Crystal & Space group & Functional & V/N [A^3/atom] \\
\hline
Ti2InN & R-3m & r²SCAN & 14 \\